* RaAgAs [P6₃/mmc, hexagonal]: r²SCAN+rVV10 magnetization M 0.00 μB/atom
* Gd3O4I [R-3m]: BEEF-vdW (remark: the magnetic order is undecided) magnetization M 0.88 μB/atom
* MoIrP [Pnma, orthorhombic]: r²SCAN magnetization M 0.00 μB/atom
* Pb4CdO4I2 [C2/m]: r²SCAN+rVV10 magnetization M 0.00 μB/atom
* Nb₂Se [I4/mmm, tetragonal]: optB86b-vdW magnetization M 0.00 μB/atom
* Li₂TlCl₃ [Immm, orthorhombic]: r²SCAN+rVV10 magnetization M 0.00 μB/atom
* CsPt₂Zn [Cmmm, orthorhombic]: GGA-PBE magnetization M 0.00 μB/atom
* BaPd₂Ga₂ [P4/nmm, tetragonal]: r²SCAN magnetization M 0.00 μB/atom